1. (2×1) Si(100) with Cl on every dimer atom, one each, etch step (*Si)2(*SiCl)SiCl + HCl(g) → (*Si)2SiCl2 + *SiHCl (HCl breaking the Si-Si dimer bond), lateral cell area of 1.18 nm²: ωB97M-V//r2SCAN+rVV10 with a CCSD(T) cluster correction (remark: not checked against measurements) initial-state adsorption energy E_ads (negative values indicate binding) -0.15 eV, E(product) − E(separated reactants) -0.10 eV